When the MnP-type NiSi (101) twin boundary with P in place of Ni (1.98 solutes per nm² of boundary) is calculated with r2SCAN meta-GGA (remark: a lower structure may exist), the minimum P–Ni separation is 2.21 Å, the minimum P–Si separation is 2.34 Å, the Bader charge of the P solute is -0.82 e and the dilation normal to the GB plane relative to the clean GB is 0.05 Å.
When the reaction [C4H9S]* + Ru(PhEt)(Et-chd) → [C4H9S]Ru(PhEt)* + Et-chd (Ru(PhEt)(Et-chd) = (1-ethyl-1,4-cyclohexadiene)(ethylbenzene)ruthenium) at a full inhibitor layer of butanethiol (bound by BuSH → C4H9S* + ½ H2; 5.7 per nm²) on pristine Ru(0001) (1.57 nm² of surface per supercell) is calculated with rev-vdW-DF2//r2SCAN+rVV10 (remark: not checked against measurements; from a constrained structure, not a true saddle; its electronic state is in doubt), the energy of the transition state with respect to the separated reactants is 7.06 eV and the activation energy Ea referenced to the adsorbed state is 7.56 eV.
When Mg diffusion via vacancies in titanium trialuminide (I4/mmm) (occupying the Al lattice site, associated with a missing Al atom) is calculated with r2SCAN meta-GGA, the Bader charge on Mg at the saddle point is 1.51 e, the magnetic moment of Mg at the transition state is 0.0 μ_B, the relaxation volume ΔV_rel at the transition state is 4.3 Å³, the d_min(Mg-Al) at the TS is 2.72 Å and the d_min(Mg-Ti) at the TS is 2.88 Å.
When the reaction O-H* + O-Zr(NMe2)3* → (O)2Zr(NMe2)2* + HNMe2 (later ligand exchange; following O-H* + Zr(NMe2)4 → O-Zr(NMe2)3* + HNMe2; the grafted Zr is bonded to one O and two OH of the surface) on hydroxylated α-Al2O3(0001) with 15.3 bridging OH/nm² (slab model with a 1.37 nm² lateral cell) is calculated with HSE06-D3(BJ)//r2SCAN+rVV10 (remark: r2SCAN+rVV10 missed its lab check on barriers), the E_act is 0.16 eV, the reverse reaction barrier relative to the adsorbed product state is 0.24 eV and the overall reaction barrier, maximum energy rise from any state to a subsequent state, including product desorption is 0.77 eV.
We ran a collision-limit estimate on ωB97M-V//PBE0-D3(BJ) on the gas-phase reaction Y(nPr)Cl2 → YCl2 + nPr (remark: not checked against measurements) and found that its log10(k∞,max/s⁻¹) at 200 °C is -12.1, its log10(k∞,max/s⁻¹) at 300 °C is -6.6 and its log10(k∞,max/s⁻¹) at 400 °C is -2.7.
We ran r2SCAN meta-GGA on Al-site W (W_Al) in cubic aluminum monophosphide (remark: this charge state isn't settled) and found that its d_min(W–P), q = 0 is 2.40 Å, its W off-site displacement, q = 0 is 0.05 Å, its d_min(W–P), q = -1 is 2.34 Å and its W off-site displacement, q = -1 is 0.03 Å.
When an O atom (bonded to 2 Si at 1.59 to 1.63 Å with an angle of 147°; 3.0 Å into the amorphous SiO2 from the SiO2/HfO2 interface nearest the channel's lower face) in a stack of HfO2/SiO2 on Si(001) (model 2) is calculated with PBEsol ΔSCF on HSE06 geometries (remark: atoms' shifts narrowly missed their lab check; one small model of the interface), the O 1s binding energy shift with respect to the average peak position within the amorphous SiO2 on the upper surface of the channel is -0.10 eV, the initial-state contribution to the O 1s core-level shift relative to the mean line position inside the amorphous SiO2 on the upper face of the channel is -0.24 eV and the final-state term of ΔBE(O 1s) vs. avg. BE inside a-SiO2 on the channel's top side is 0.14 eV.
We ran HISS on F on O's site in amorphous In-Zn oxide (In:Zn = 1:5) (at an O site originally bonded to Zn at 1.95 Å, Zn at 1.96 Å, Zn at 1.96 Å, Zn at 2.01 Å, Fermi level at the conduction band minimum, against ½F2 and ½O2) (remark: a learned potential made the glass; not checked against measurements; one site in one model; includes a lasting rearrangement of the glass) and found that its formation energy in charge state -1 is 1.81 eV.
We ran DD-r2SCAN on a Ga substitutional paired with a Pt substitutional (Ga_Si–Pt_Si) in elemental silicon-I (overall spin moment 1 μB when the defect charge is 0, 0 μB when it is -1) (remark: the spin is unsure; such barriers missed their lab check, and real ones can be far lower) and found that its Marcus barrier for electron capture in charge state 0 is 0.06 eV and its activation barrier for capture of a hole at charge -1, Marcus model is 0.55 eV.
We ran HSE06 on r2SCAN geometries on an O atom (bonded to 1 In, 1 Ga and 1 Zn; 3.67 Å from the defect) at interstitial H (charge -1; as H on metal; nearest metals Zn at 1.7 Å, Zn at 1.8 Å, Ga at 3.0 Å, Ga at 3.0 Å and Zn at 3.2 Å) in InGaZnO4 with an amorphous structure (remark: such values missed their lab check; a learned potential made the glass; usually not the lowest form at this charge) and found that its ¹⁷O quadrupole coupling constant (C_Q) is 4.83 MHz.
We ran ωB97M-V//ωB97X-D3(BJ) on gas-phase elimination of atomic chlorine from BClBr2⁺ yielding BBr2⁺ (remark: not checked against measurements) and found that its fragmentation energy at 0 K is 1.71 eV.
When a two-atom system of uncharged Ti and Cd in free space (lowest-lying state found, measured from the free-atom dissociation limit) is calculated with scalar-relativistic PBE0 (remark: not checked against measurements), the pair potential V(r) at r = 0.7 Å is 572.8 eV, the pair potential V(r) at r = 0.8 Å is 340.9 eV, the pair potential V(r) at r = 0.9 Å is 213.1 eV, the pair potential V(r) at r = 1 Å is 138.1 eV, the pair potential V(r) at r = 1.1 Å is 91.45 eV and the pair potential V(r) at r = 1.2 Å is 61.40 eV.
We ran GGA-PBEsol on o-Hf0.5Zr0.5O2 (Pca2₁, polar) ((111) thin film under 0% biaxial strain, one quasirandom Hf16Zr16O64 supercell) (remark: not checked against measurements) and found that its direction-averaged clamped-strain static permittivity is 24.2, its εzz^S (static, z along the film normal) is 24.3, its average ion-clamped dielectric constant ε∞ is 5.33, its static k value along the long a-axis at fixed strain is 21.3, its εb at fixed strain (static) is 26.8 and its ε33^S (static, polar axis c) is 24.6.
We ran HSE06-D3(BJ)//r2SCAN+rVV10 on the reaction Sn (second layer) + Si (top layer) → Sn (top layer) + Si (second layer) (direct exchange between the top two layers; the two bonded atoms swap places directly, with no adatom or vacancy to help) on H-covered Si(001)-2×1 (slab model with a 2.36 nm² lateral cell) (remark: not checked against measurements) and found that its E_act is 3.12 eV, its reverse activation energy is 3.07 eV and its energetic span δE, max(Ej − Ei) with state j after state i is 3.12 eV.
We ran r2SCAN + Landauer transport on Ta-decorated Σ11 (113)[1-10] STGB of FCC Ir (substitutional at Ir site, 1.17 solute atoms/nm²) (remark: this method missed its lab check on pure metals' clean boundaries; may not be converged) and found that its solute-induced increase in specific grain boundary resistance is 0.074 fΩ m², its AR is 0.359 fΩ m², its electron reflection coefficient R (mean) is 42.2 % and its Landauer conductance per unit cross-sectional area is 1.177 ×10¹⁵ S/m².
When tungsten silicide (I4/mmm) (C11b phase, tensile loading in the [100] direction with the other stresses relaxed, hydrostatic pressure fixed at 4 GPa, stress and strain measured from the hydrostatically loaded state) is calculated with r2SCAN meta-GGA, the transverse strain along [010] at 1% tensile strain is -0.2 %, the transverse strain along [010] at 2.5% tensile strain is -0.6 %, the transverse strain along [010] at 5% tensile strain is -1.2 %, the transverse strain along [010] at 7.5% tensile strain is -1.8 %, the transverse strain along [010] at 10% tensile strain is -2.4 % and the transverse strain along [010] at 12.5% tensile strain is -3.0 %.
We ran r2SCAN+rVV10 on o-HfO2 (Pca2₁, polar) (biaxially strained (0%) (001) film, monodomain state, direction 1 the long axis and direction 3 the polar axis, with P measured from fluorite) (remark: not checked against measurements) and found that its piezoelectric constant e33 is -1.40 C/m², its piezoelectric constant e31 is -1.56 C/m², its piezoelectric constant e32 is -1.44 C/m², its piezoelectric constant e15 is -0.23 C/m² and its piezoelectric constant e24 is 0.64 C/m².
When Cu at the Σ5 (310)[001] symmetric tilt grain boundary in fcc Al (one solute atom per 1.01 nm²) is calculated with r2SCAN meta-GGA (remark: only its sign was checked against measurements), the ΔW_sep per solute atom (Rice-Wang), solute at the most stable site of either fracture surface, negative for embrittlement is 0.30 eV and the change in work of separation per unit area (solute at its most stable site on either fracture surface) is 0.05 J m⁻².
When rhombohedral B13C2 is calculated with rev-vdW-DF2, the V/N is 7.4 Å³/atom.
When Al_S in free-standing monolayer 2H-MoS2 is calculated with rev-vdW-DF2 (remark: not checked against measurements), the formation energy when neutral (from fcc Al and α-S) is 3.62 eV.
When Zn and Si co-doped wurtzite GaN (8.33% and 8.33% of cation sites, respectively) ((0001) thin film under +2% biaxial strain, one quasirandom Ga40Zn4Si4N48 supercell) is calculated with DFT-LDA (remark: not checked against measurements), the thickness-mode electromechanical coupling coefficient kt² is 2.9 %.
We ran HSE06 hybrid DFT on Ge-site P (P_Ge) in quartz-type germanium oxide (chemical potentials referenced to the elemental phases) (remark: a lower state may be missing; not checked against measurements) and found that its midgap formation energy is -2.48 eV, its equilibrium charge state for a mid-gap Fermi level is 1 e and its formation energy at the VBM for charge state +1 is -5.41 eV.
We ran r2SCAN-D4//ωB97X-D3(BJ) on the gas-phase dissociative ionization e⁻ + AlCl(OSiMe3) → AlCl + OSiMe3⁺ (rearranged) + 2 e⁻ (remark: not checked against measurements) and found that its thermochemical threshold at 0 K is 9.95 eV.
When MoO3* dissociation to MoO2* + O* at the (321) surface of molybdenum is calculated with RPBE//rev-vdW-DF2 (remark: this method puts whole depositions too far uphill), the ΔrE for separately adsorbed species is -0.69 eV.